| Crystal | System | Method | Ru-C distance in the transition state (breaking bond) [Å] | Magnitude of the transition state's imaginary frequency (rigid slab) [cm-1] | Net Bader charge on the adsorbate in the transition state [e] | Zero-point correction to the forward barrier [eV] |
|---|---|---|---|---|---|---|
| reaction RuO(PhEt)* → RuO* + PhEt* on Ru(10-11) | PhEt: ethylbenzene | rev-vdW-DF2 | 2.70 | 88 | -1.02 | 0.03 |